First-principles data

[LAK on r2SCAN geometries] low-density a-InGaZnO₄ (ρ = 5.53 g/cm³), O vacancy holding one H (charge 0; as H on metal; the missing O was bonded to 1 In, 1 Ga and 2 Zn; nearest metals Ga at 1.9 Å, Zn at 2.0 Å, In at 2.2 Å, Zn at 2.7 Å and Ga at 3.5 Å) (remark: not checked against measurements; a learned potential made the glass; it may ionize in a larger cell; this form is never the stable one in HSE06): standard deviation σ of the entire In, Ga and H hyperfine pattern in ESR = 712.0 mT, root-mean-square width of the entire electron spin resonance spectrum arising from indium, gallium and hydrogen hyperfine interactions (neglecting the nucleus that broadens it most) = 19.2 mT, normalized participation ratio of the spin density (~170-atom cell) = 0.028